r2SCAN run on CuAu-ordered CuInTe2 (P-4m2) finished: frequency of the lowest Γ-point optical mode (negative values denote imaginary frequencies) = 47.85 cm⁻¹, isotropic average of the lattice thermal conductivity tensor at 300 K = 8.247 W m-1 K-1, κ_ph(300 K) perpendicular to the c axis = 8.764 W m-1 K-1, c-axis κ_lat at 300 K = 7.214 W m-1 K-1, average lattice thermal conductivity of the isotopically pure crystal at 300 K = 8.365 W m-1 K-1 [measured: CuInTe2 (chalcopyrite, I-42d): thermal conductivity = 4.9 W/(m K) (300 K)]
SevenNet-l3i5 (machine-learned potential) run on Ba₂SnO₄ (No. 55), on the lattice of Ba2PtO4 finished: frequency of the lowest Γ-point optical mode (negative values denote imaginary frequencies) = 63.82 cm⁻¹
r²SCAN+D3(BJ) run on CdTiTeO₆ (No. 149) finished: frequency of the lowest Γ-point optical mode (negative values denote imaginary frequencies) = 89.64 cm⁻¹, one-third of the trace of the high-frequency dielectric tensor = 4.451, isotropically averaged refractive index n(λ → ∞) = 2.110, refractive index difference n_e − n_o = -0.293
PBEsol run on Rb₂NaInI₄ (No. 10), +1.5% biaxial strain in the (100) plane, other dimensions held finished: frequency of the lowest Γ-point optical mode (negative values denote imaginary frequencies) = 23.07 cm⁻¹, one-third of the trace of the high-frequency dielectric tensor = 3.689, isotropically averaged refractive index n(λ → ∞) = 1.921